First-principles data

With PBEsol, we obtain for a (10-10)-oriented Ge2 La1 Mn3 surface [P6_3/mmc, no. 194] (d_slab = 10.5 Å) (remark: doubtful) a work function φ of 4.2 eV. Calculations on a (110)-oriented Co8 Si1 surface [I4/mmm, no. 139] (d_slab = 20.8 Å) with r2SCAN+rVV10 yield a work function φ of 4.5 eV. With LDA, we obtain for a (100)-oriented Ni1 Si3 Sr1 surface [I4mm, no. 107] (d_slab = 12.4 Å) a work function φ of 3.9 eV. Calculations on the (11-20) surface of Ca2LaN2 [R-3m] (5.5 Å film) with r2SCAN+SOC yield a work function φ of 2.3 eV. Calculations on a (11-20)-oriented As1 Rh1 Sr1 surface [P6_3/mmc, no. 194] (d_slab = 4.2 Å) with LDA yield a work function φ of 3.1 eV. Calculations on a (101)-cut slab of Co2 Fe6 N1 (thickness t ≈ 8 Å (ordered-cell indices), Cu substitution at the outermost Co sites) with HSE06 (remark: doubtful) yield a work function φ of 4.5 eV. Calculations on a (110)-oriented Se1 Ti1 surface [Pnma, no. 62] (d_slab = 6.0 Å) with r²SCAN yield a work function φ of 3.9 eV. Calculations on a (010)-oriented Ag4 Pd1 Sn1 surface [C2/m, no. 12] (d_slab = 8.5 Å) with optB88-vdW yield a work function φ of 4.6 eV. With MS-PBEl, we obtain for the (110) surface of NbRh2Al3 [P4/mmm] (6.2 Å film) a work function φ of 4.4 eV. With rMS-RPBEl, we obtain for a (110)-oriented Pd3 Se4 surface [C2/m, no. 12] (d_slab = 10.9 Å) a work function φ of 5.0 eV. Calculations on a (11-20)-oriented Hf1 P2 Sr1 surface [R3m, no. 160] (d_slab = 9.6 Å) with LDA yield a work function φ of 3.4 eV. Calculations on a niobium-for-tungsten substitution in a sheet of Mo1 S1 Se3 W1 (site fraction 1/6) with r2SCAN+rVV10 (remark: doubtful) yield a work function φ of 5.9 eV.